Computed values

## triclinic Ni2CrSe4 [P-1, No. 2]
r²SCAN results
Ni 3d PDOS per atom integrated over occupied states: 8.6
band center ε_3d − EF of occupied Ni states: -2.62 eV
Cr 3d PDOS per atom integrated over occupied states: 4.8
band center ε_3d − EF of occupied Cr states: -2.52 eV
Se 4p PDOS per atom integrated over occupied states: 4.6
band center ε_4p − EF of occupied Se states: -3.64 eV

## tetragonal La2AgGa10 [I4/mmm, No. 139]
r²SCAN results
La 5d PDOS per atom integrated over occupied states: 2.0
band center ε_5d − EF of occupied La states: -2.91 eV
La 4f PDOS per atom integrated over occupied states: 0.2
band center ε_4f − EF of occupied La states: -1.45 eV
Ag 4d PDOS per atom integrated over occupied states: 9.6
band center ε_4d − EF of occupied Ag states: -6.20 eV

## orthorhombic LaMgPd [Pmma, No. 51]
r²SCAN results
La 5d PDOS per atom integrated over occupied states: 2.4
band center ε_5d − EF of occupied La states: -1.89 eV
La 4f PDOS per atom integrated over occupied states: 0.2
band center ε_4f − EF of occupied La states: -1.81 eV
Pd 4d PDOS per atom integrated over occupied states: 9.4
band center ε_4d − EF of occupied Pd states: -3.35 eV

## monoclinic Ba2YF8 [C2/m, No. 12]
r²SCAN results
Ba 5p PDOS per atom integrated over occupied states: 5.9
band center ε_5p − EF of occupied Ba states: -8.23 eV
Y 4d PDOS per atom integrated over occupied states: 0.9
band center ε_4d − EF of occupied Y states: -2.11 eV
F 2p PDOS per atom integrated over occupied states: 5.6
band center ε_2p − EF of occupied F states: -1.33 eV

## rhombohedral Sr5In9 [R-3m, No. 166]
r²SCAN results
In 5s PDOS per atom integrated over occupied states: 1.3
band center ε_5s − EF of occupied In states: -5.36 eV
In 5p PDOS per atom integrated over occupied states: 2.5
band center ε_5p − EF of occupied In states: -2.43 eV

## orthorhombic MoRhCu [Imm2, No. 44]
r²SCAN results
Mo 4d PDOS per atom integrated over occupied states: 5.3
band center ε_4d − EF of occupied Mo states: -2.94 eV
Rh 4d PDOS per atom integrated over occupied states: 8.2
band center ε_4d − EF of occupied Rh states: -3.23 eV
Cu 3d PDOS per atom integrated over occupied states: 9.6
band center ε_3d − EF of occupied Cu states: -3.42 eV

## hexagonal Cu5Al [P-62m, No. 189]
r²SCAN results
Cu 3d PDOS per atom integrated over occupied states: 9.8
band center ε_3d − EF of occupied Cu states: -3.34 eV
Al 3p PDOS per atom integrated over occupied states: 2.9
band center ε_3p − EF of occupied Al states: -4.02 eV

## triclinic C20H11F2NO2 [P-1, No. 2]
r2SCAN+rVV10 results
N 2p PDOS per atom integrated over occupied states: 3.6
occupied N 2p band centre relative to the VBM: -3.46 eV
F 2p PDOS per atom integrated over occupied states: 5.2
occupied F 2p band centre relative to the VBM: -6.40 eV

## Cr2P [Pnma]
r²SCAN results
Cr 3d PDOS per atom integrated over occupied states: 5.2
band center ε_3d − EF of occupied Cr states: -2.33 eV
P 3p PDOS per atom integrated over occupied states: 3.8
band center ε_3p − EF of occupied P states: -5.02 eV

## triclinic Na2CeCuCl8 [P-1, No. 2]
r2SCAN+U+rVV10 results
Ce 5d PDOS per atom integrated over occupied states: 1.9
Ce 4f PDOS per atom integrated over occupied states: 1.0
occupied Ce 4f band centre relative to the VBM: -1.30 eV
Cu 3d PDOS per atom integrated over occupied states: 9.3
occupied Cu 3d band centre relative to the VBM: -3.33 eV
Cl 3p PDOS per atom integrated over occupied states: 5.5

## SrSb [P63/mmc]
r2SCAN+rVV10 results
Sb 5s PDOS per atom integrated over occupied states: 1.8
band center ε_5s − EF of occupied Sb states: -8.41 eV
Sb 5p PDOS per atom integrated over occupied states: 4.4
band center ε_5p − EF of occupied Sb states: -1.47 eV

## orthorhombic ScAlB4 [Cmmm, No. 65]
r²SCAN results
Sc 3d PDOS per atom integrated over occupied states: 1.8
band center ε_3d − EF of occupied Sc states: -3.53 eV
Al 3p PDOS per atom integrated over occupied states: 1.6
band center ε_3p − EF of occupied Al states: -7.41 eV
B 2p PDOS per atom integrated over occupied states: 2.7
band center ε_2p − EF of occupied B states: -5.14 eV